Computed values

| crystal | space group | case | method | density of states N(E) averaged over approximately E_F ± 0.2 eV [states/eV per atom] |
|---|---|---|---|---|
| W₃V₂C₂N₃ | Pm, monoclinic | -1.5% biaxial strain in the (001) plane | DFT (r2SCAN) | 0.169 |